Cu2InAlTe4 (I-4, no. 82) was studied in perturbation theory (r2SCAN), where its AMSET input high-frequency relative permittivity equals 9.9.
Within r2SCAN+rVV10, phosphorus oxynitride (Cc, no. 9) is found to have a density of 2.76 g/cm3, an energy above the lowest-energy combination of other phases of -54 meV/atom and a cohesive energy per atom of 5.04 eV atom⁻¹.
Within DFT-r2SCAN, Mg3SeS2 (P-3m1, no. 164) is found to have a net magnetization of 0.00 μ_B/atom.
LiHf3S6 (P-3m1, no. 164) was studied in r2SCAN+rVV10, where its enthalpy of formation equals -1.77 eV atom⁻¹.
NbMo2O6 (P42/mnm, no. 136) was studied in DFT-r2SCAN, where its enthalpy of formation equals -2.31 eV atom⁻¹.
Sc5GaTe4 (I4/m, no. 87) was studied in r2SCAN+rVV10, where its net magnetization equals 0.00 μ_B/atom.
Sr2CdO2Cl2 (C2/m, no. 12) was studied in HSEsol, where its computed direct gap E_g^dir equals 5.12 eV, its density equals 4.40 g/cm3 and its energy above the lowest-energy combination of other phases equals 18 meV/atom.
orthorhombic ZnSiN2 (Pna21) was studied in Meep, on r2SCAN with the gap of HSE06, where its zone efficiency of a planar lens at 532 nm equals 34.4 %.
Within DFT-r2SCAN, SrAg2SiTe4 (I222, no. 23) is found to have an enthalpy of formation of -0.57 eV atom⁻¹.
ordered Mg0.75Zn0.25S (Pmn21, no. 31) was studied in DFT-HSE06, where its computed band gap equals 4.29 eV.
BaLa2Ru (Pmmn, no. 59) was studied in DFT-r2SCAN, where its density equals 5.53 g/cm3, its energy above the lowest-energy combination of other phases equals 36 meV/atom, its cohesive energy per atom equals 4.25 eV atom⁻¹ and its D(E_F) equals 0.59 per eV per atom.
Within DFT-HSE06, Dy2O2(SO4) (C2/c) (remark: 4f levels left out) is found to have a computed direct gap E_g^dir of 7.20 eV.